Q: What does harmonic transition-state theory on r2SCAN+rVV10//rev-vdW-DF2 give for the dissociation of adsorbed IrO₂ into adsorbed IrO and O on Ir(100) (remark: the same calculation in rev-vdW-DF2 missed its lab check on barriers)?
A: The log10 of the forward rate constant in s⁻¹ (200 °C) is 8.8, the log10 of the forward rate constant in s⁻¹ (300 °C) is 9.6, the log10 of the forward rate constant in s⁻¹ (400 °C) is 10.1 and the log10 of the backward rate constant in s⁻¹ (300 °C, per site at unit coverages) is 2.3.

Task: estimate the harmonic transition-state theory on rev-vdW-DF2 result for the reaction Rh(acac)(cod)* → Rh(cod)* + acac* on Rh(211) precovered with 4.5 Si per nm² (1.78 nm² cell, acac: acetylacetonate, cod: 1,5-cyclooctadiene) (remark: this method missed its lab check on clean surfaces' barriers; only an estimate, as no saddle converged; may be too fast, as any rise to the separated fragments isn't counted).
Answer: log10 of the forward rate constant in s⁻¹ (200 °C) 9.6, log10 of the forward rate constant in s⁻¹ (300 °C) 10.1, log10 of the forward rate constant in s⁻¹ (400 °C) 10.5 and log10 of the reaction probability per collision from the gas (300 °C) 0.0